Computed values

compound & symmetry & method & result \\
\hline
Ba6 Lu2 Mo3 O18 & R-3m, rhombohedral & r2SCAN shifted to the HSE06 gap & n(0) 2.19; electronic part of the relative permittivity (εel) 4.78; 589 nm refractive index 2.27; birefringence in the long-wavelength limit 0.054; birefringence (λ = 589 nm) 0.058; Abbe number 18 \\
C5HBrClN3S & P2_1/c, monoclinic & r2SCAN+rVV10 shifted to the HSE06 gap & n(0) 1.99; electronic part of the relative permittivity (εel) 3.96; 589 nm refractive index 2.11; birefringence in the long-wavelength limit 0.613; birefringence (λ = 589 nm) 0.777; Abbe number 7.8 \\
Pm1 Rb2 Se4 Y1 & P2/m, monoclinic & r2SCAN+rVV10 shifted to the HSE06 gap & n(0) 2.27; electronic part of the relative permittivity (εel) 5.14; 589 nm refractive index 2.42; birefringence in the long-wavelength limit 0.111; birefringence (λ = 589 nm) 0.155; photon energy hν at the 1 per micron onset of direct absorption 3.30 eV \\
Tm2(C2O4)3·6H2O & P-1, triclinic & r2SCAN+rVV10 shifted to the HSE06 gap & n(0) 1.61; electronic part of the relative permittivity (εel) 2.60; 589 nm refractive index 1.63; birefringence in the long-wavelength limit 0.148; birefringence (λ = 589 nm) 0.156; Abbe number 54 \\
B5 Cd1 O10 Rb3 & P2_1/c, monoclinic & r2SCAN shifted to the HSE06 gap & n(0) 1.55; electronic part of the relative permittivity (εel) 2.41; 589 nm refractive index 1.57; birefringence in the long-wavelength limit 0.012; birefringence (λ = 589 nm) 0.012; Abbe number 64 \\
Hf2 O12 P2 Se1 & Cc, monoclinic & r2SCAN shifted to the HSE06 gap & n(0) 1.64; electronic part of the relative permittivity (εel) 2.70; 589 nm refractive index 1.66; birefringence in the long-wavelength limit 0.017; birefringence (λ = 589 nm) 0.018; Abbe number 52 \\
Co1 O12 V5 & P1, triclinic & r2SCAN+U shifted to the HSE06 gap & n(0) 2.75; electronic part of the relative permittivity (εel) 7.54; 589 nm refractive index 1.65; birefringence in the long-wavelength limit 0.495; birefringence (λ = 589 nm) 0.406; photon energy hν at the 1 per micron onset of direct absorption 1.01 eV \\
Ba2Sr2Bi2O & I4/mmm & r2SCAN shifted to the HSE06 gap+SOC & n(0) 3.09; electronic part of the relative permittivity (εel) 9.55; 589 nm refractive index 3.59; birefringence in the long-wavelength limit 0.366; birefringence (λ = 589 nm) 0.448; photon energy hν at the 1 per micron onset of direct absorption 0.50 eV \\